Formula & Symmetry & Case & Functional & Remark & Result \\
\hline
amorphous InGaZnO$_4$ cooled from the melt at 270 K/ps & - & O atom (bonded to 2 Ga and 1 Zn; 2.74 Å from the defect) at an O vacancy holding two H (charge +2; as one H on metal and a hydroxyl; the missing O was bonded to 2 Ga and 1 Zn; nearest metals Ga at 1.8 Å, Zn at 1.9 Å, Ga at 2.4 Å, In at 2.8 Å and Zn at 3.6 Å) & HSE06 on r2SCAN geometries & such values missed their lab check; a learned potential made the glass; includes a lasting rearrangement of the glass & ¹⁷O NMR quadrupolar coupling parameter C_Q -5.35 MHz \\
gas-phase reaction TiCl3(OiPr) → TiCl3(OH) + propene & - & - & PBE0-D3(BJ) & - & absolute value of the TS imaginary frequency 682 cm^-1; r‡(C···H), breaking 1.179 angstrom; r‡(O···C), breaking 2.454 angstrom; internuclear distance of the partially formed O-H bond in the activated complex 1.682 angstrom \\
clean (0001) surface of ruthenium & - & MoCl5 adsorbed on a full inhibitor layer of butylphosphonic acid (bound by BuPO3H2 → PC4H10O3* + ½ H2; 5.7 per nm²), 1.57 nm² cell & transition-state theory on rev-vdW-DF2//r2SCAN+rVV10 & not checked against measurements; each molecule is taken to wait as the bound ion; the adsorbed precursor is ionized, so this holds only at about one per cell; the reference layer relaxed to a lower form; with estimated vibrations & Arrhenius parameter E$_a$ of molecular desorption at 400 °C 1.44 eV; log10 of the first-order rate constant for molecular desorption in s⁻¹ at 250 °C 2.9; log10 of the first-order rate constant for molecular desorption in s⁻¹ at 400 °C 6.1; log10 of the first-order rate constant for molecular desorption in s⁻¹ at 550 °C 8.0 \\
Ti(CH$_3$CH(CH$_3$)OH)(NH)* → Ti(NH)* + CH$_3$CH(CH$_3$)OH* on the N/Ti-terminated TiN(100) surface & - & - & rev-vdW-DF2 & this method puts whole depositions too far uphill & energy of reaction with all species adsorbed separately 0.71 eV \\
Ir(111): cyclo[CCH$_2$CH$_2$CHCCHCH$_2$CH]* → cyclo[CCCH$_2$CH$_2$CCHCH$_2$CH]* + H* & - & - & optB88-vdW//rev-vdW-DF2 & the same calculation in rev-vdW-DF2 missed its lab check & activation energy from the adsorbed reactant 0.41 eV \\
layer of NH$_2$ adsorbed on the silicon-terminated (210) face of TiSi (indexed with b < c < a) & - & 0.97 nm² cell & rev-vdW-DF2 & - & work function for an areal density of 1.0 adsorbates per nm² 4.05 eV; mean Bader partial charge summed over each adsorbate, at 1.0 adsorbates per square nanometer -0.71 e; work function for an areal density of 4.1 adsorbates per nm² 2.93 eV; mean Bader partial charge summed over each adsorbate, at 4.1 adsorbates per square nanometer -0.75 e; work function for an areal density of 6.2 adsorbates per nm² 2.75 eV; mean Bader partial charge summed over each adsorbate, at 6.2 adsorbates per square nanometer -0.71 e \\
amorphous gallium zinc oxide with an atomic Ga:Zn ratio of 5:1 & - & O atom (bonded to 3 Ga; 2.78 Å from the defect) (the lower in coupling of 2 such) at an O vacancy holding one H (charge +1; as H on metal; the missing O was bonded to 2 Ga and 1 Zn; nearest metals Ga at 1.9 Å, Ga at 2.0 Å, Ga at 3.2 Å, Ga at 3.3 Å and Zn at 3.5 Å) & HSE06 on r2SCAN geometries & such values missed their lab check; a learned potential made the glass & ¹⁷O NMR quadrupolar coupling parameter C_Q 3.73 MHz \\
[Ce(H$_2$O)$_9$]⁴⁺ in aqueous solution & - & tricapped trigonal prismatic, singlet & B3LYP-D4/C-PCM with no outer waters & - & length of the shortest Ce–OH₂ bond 2.429 angstrom; greatest cerium–oxygen bond length to an aqua ligand 2.459 angstrom \\
TiSi$_2$ (titanium disilicide) & Cmcm & single Ti self-diffusion hop by the vacancy mechanism, 3.31 Å jump with fractional vector 0, -0.21, 0.5 & RPBE & not checked against measurements & energy barrier E$_b$ 4.57 eV \\
SiOₓ glass (x = 1.5, simulated as Si$_{44}$O$_{66}$) & - & one H2O molecule, at one cell's bottleneck, in a ring of 6 Si and 6 O atoms, centred 2.13 Å from the nearest atom of the undisturbed glass, closest contact H to O 1.79 Å & r2SCAN+rVV10 & not checked against measurements; the glass is a bond-switching model & permeation energy barrier ΔE$_{perm}$ (top of the easiest pathway through the glass, with the free gas as zero) 0.65 eV; diffusion energy barrier ΔE$_{diff}$ (top of the easiest pathway through the glass, with the lowest-energy site as zero) 1.32 eV; zero-point energy correction to the permeation barrier 0.12 eV \\
Pt-substitutional Rh in freestanding ML 1T-PtS$_2$ & - & - & r2SCAN+rVV10 & not checked against measurements & formation energy when neutral (from fcc Rh and fcc Pt) 0.65 eV \\
diamond cubic Si & Fd-3m & Au on Si's site next to interstitial H, charge 0, spin 1, about Cs symmetry, nucleus: Si with 4 Si at 2.36 Å, 5.97 Å from the atom with the most spin, mean of 2 alike & HSE06 hybrid DFT & the ground state is unsure; the isotropic part lacks core polarization & Si-29 contact hyperfine constant -11.0 MHz; anisotropic part b of the silicon-29 hyperfine interaction (where A∥ = a + 2b) -2.36 MHz \\